Simulation summary

aqueous-phase [Pd(NH3)(H2O)3]2+ (square planar, singlet) was studied in B3LYP-D4/C-PCM with no outer waters, where its bond distance between Pd and the ammonia nitrogen equals 2.011 angstrom, its shortest bond distance between palladium and an aqua ligand equals 2.052 angstrom and its longest Pd–O(aqua) distance equals 2.081 angstrom.